Simulation summary

Q: What does r2SCAN with spin–orbit coupling give for conduction electrons in SnHgAg2TeS3 (space group Cm) (remark: The undoped crystal's own electrons and holes change the coefficient by 10 μV/K or more up to 10¹⁸ per cm³ at 300 K, up to 10¹⁹ at 600 K and up to 10¹⁹ at 900 K, and the second set's often at heavier doping and lower temperature too. Those values hang on the gap, and on giving electrons and holes the same relaxation time. r2SCAN usually makes a gap too narrow. HSE06 gives these bands a gap of 0.66 eV)?
A: The thermopower S with 1e+18 carriers/cm³ at 900 K is -65 uV/K, the thermopower S with 1e+19 carriers/cm³ at 900 K is -90 uV/K and the thermopower S with 1e+20 carriers/cm³ at 900 K is -85 uV/K.